Q: What does LDA give for In2GaAlO6 (Cm) (remark: doubtful: it includes the strain energy of another functional's geometry)?
A: The heat of formation is -2.24 eV per atom.